Computed values

DFT (r2SCAN) predicts that the 197Au Mössbauer effect in AuCuNbTi (P4mm) has a quadrupole splitting (Au) of -1.64 mm/s, a field gradient Vzz (Au) of -15.5 ×10²¹ V/m² and a field gradient's asymmetry (Au) of 0.00.

DFT (r2SCAN) gives the 193Ir Mössbauer effect in IrYSr3O6 (R-3c) a quadrupole splitting (Ir) of 0.84 mm/s, a field gradient Vzz (Ir) of 5.46 ×10²¹ V/m² and a field gradient's asymmetry (Ir) of 0.00.

r2SCAN+rVV10 predicts that the 197Au Mössbauer effect in AuKCl2 (R-3m) has a quadrupole splitting (Au) of -4.02 mm/s, a field gradient Vzz (Au) of -37.9 ×10²¹ V/m² and a field gradient's asymmetry (Au) of 0.00.

DFT (r2SCAN) predicts that the 193Ir Mössbauer effect in Zn3AuIrNiZr3 (P-6) has a quadrupole splitting (Ir) of 6.11 mm/s, a field gradient Vzz (Ir) of 39.6 ×10²¹ V/m² and a field gradient's asymmetry (Ir) of 0.00.